Simulation summary

non-crystalline InGaZnO4, In atom (bonded to 6 O; 3.02 Å from the defect) at interstitial H (charge -1; as a hydroxyl; nearest metals In at 2.4 Å, Zn at 2.5 Å, Ga at 2.6 Å, Zn at 2.9 Å and In at 3.0 Å) by r²SCAN (remark: not checked against measurements; a learned potential made the glass; the structure isn't a minimum in HSE06; it may ionize in a larger cell; metals trap two of the electrons, and in HSE06 such forms are almost never as stable as charge +1; without the cell's charged background, about 0.2 eV higher per unit of positive charge; with the core hole its sign may differ) → initial-state In 1s core-level shift (CLS) from the mean In binding energy in the defect-free film 0.40 eV, initial-state In 1s core-level shift (CLS) from the same atom's binding energy in the pristine structure 0.30 eV